First-principles data

Zn3InGaO6 (R3m) (at 600 K) was studied in r2SCAN, where its ω at 50% κph accumulation equals 66 1/cm and its ω at 90% κph accumulation equals 170 1/cm.

BiTeO4 (C2) was studied in r2SCAN, where its largest linear electro-optic coefficient equals 10.3 pm/V, its maximum electro-optic figure of merit n³r equals 124 pm/V and its maximum n³r/ε with ε along the applied field equals 3.14 pm/V.

Within r2SCAN, YCuSeS (P3m1) is found to have a nearest-neighbour Cu–S distance of 2.28 angstrom, a nearest-neighbour Cu–Se distance of 2.46 angstrom and a nearest-neighbour Y–S distance of 2.69 angstrom.

Within r2SCAN, SrY2Se3 (P-3m1) is found to have a ΔSC of 0.11 meV, a superconducting gap spread of 78 %, a superconducting London penetration depth of 79 nm, a coherence length of 630 nm, a phonon-enhanced Sommerfeld coefficient of 7.5 mJ/(K² mol of formula units) and a spin-summed Fermi-level DOS of 0.36 per eV per atom.

AlWO4 (C2/m) was studied in r²SCAN+U, where its mean on-site interatomic force constant (IFC) for Al equals 287 N/m, its mean on-site interatomic force constant (IFC) for W equals 645 N/m and its mean on-site interatomic force constant (IFC) for O equals 284 N/m.

Positive charge carriers (holes) in NdCuW2O8 (P-1) was studied in HSE06, where its absolute Seebeck coefficient S(T = 300 K) at doping level N = 1e+18 cm⁻³ equals 656 μV K⁻¹, its absolute Seebeck coefficient S(T = 300 K) at doping level N = 1e+19 cm⁻³ equals 459 μV K⁻¹, its absolute Seebeck coefficient S(T = 300 K) at doping level N = 1e+20 cm⁻³ equals 265 μV K⁻¹ and its absolute Seebeck coefficient S(T = 300 K) at doping level N = 1e+21 cm⁻³ equals 100 μV K⁻¹.

W3MoTe4Se4 (P3m1) was studied in r²SCAN+rVV10 and r²SCAN, where its maximum squared thickness-shear coupling factor equals 0.0 %, its largest thin-film piezoelectric coefficient e31,f equals 0.06 C m⁻² and its maximum thin-film energy harvesting figure of merit equals 0.02 GPa.

Within r²SCAN+rVV10, BaAu2GeS4 (I222) (at 300 K) is found to have a frequency at which the normalised accumulated lattice thermal conductivity for 100 nm crystallites reaches 50% of 34 1/cm and a frequency at which the normalised accumulated lattice thermal conductivity for 100 nm crystallites reaches 90% of 73 1/cm.

AgCr4SnSe8 (F-43m) was studied in r2SCAN, where its F_vib(50 K) equals 29 meV per atom, its F_vib(100 K) equals 25 meV per atom, its F_vib(200 K) equals 5 meV per atom, its F_vib(298 K) equals -26 meV per atom, its F_vib(600 K) equals -165 meV per atom and its F_vib(1000 K) equals -408 meV per atom.

Within r2SCAN, dravite tourmaline NaMg3Al6Si6O18(BO3)3(OH)4 (remark: without LO-TO splitting) is found to have a top zone-centre optical mode of 3952 1/cm.

Within r2SCAN, B19 MoPt is found to have a r.m.s. band velocity at the Fermi level of 0.49 ×10⁶ m/s, an Allen–Dynes logarithmically averaged phonon energy of 19 meV, an α²F(ω)/ω-weighted RMS phonon energy of 21 meV, an Eliashberg function moment 2∫ω α²F(ω) dω of 180 meV², a median phonon energy weighted by α²F(ω)/ω of 20 meV and a ħω_max of 31 meV.

Within r2SCAN, InIrO4 (P21/c) (evaluated at temperature T = 600 K) is found to have a lattice heat conductivity of 7.4 W m⁻¹ K⁻¹, an isotopically pure lattice thermal conductivity of 7.4 W m⁻¹ K⁻¹, a κph with boundary scattering for 100 nm grains of 5.4 W m⁻¹ K⁻¹, a lattice thermal diffusivity αL of 2.3 mm²/s, a CV per unit volume of 3.24 MJ/(m³ K) and an anharmonic phonon linewidth as a percentage of phonon frequency (weighted by heat capacity) of 2.0.

Within r²SCAN+rVV10 and PBEsol+U, AgMn2InTe4 (I-42m) is found to have an electronic contribution to the dielectric constant of 8.63, an ε0 − ε∞ of 2.26, a RI of 2.94, a birefringence Δn of 0.018, a below-bandgap Fresnel reflectance of 0.242 and an electronic polarizability αe of 43.9 Å³ per formula unit.

Within r2SCAN, ordered Mg0.5Zn0.5Co2S4 (F-43m) (remark: signs depend on the cell's orientation) is found to have a piezoelectric polarisation per unit strain, e14 of -0.17 C m⁻².

BaVO3 (P1) was studied in r²SCAN+U, where its root-mean-square displacement of Ba along one axis at 0 K equals 0.036 angstrom, its root-mean-square displacement of V along one axis at 0 K equals 0.039 angstrom and its root-mean-square displacement of O along one axis at 0 K equals 0.057 angstrom.

Within r2SCAN, Cd2ZnO3 (Imm2) is found to have a nearest-neighbour Zn–O distance of 1.96 angstrom and a nearest-neighbour Cd–O distance of 2.19 angstrom.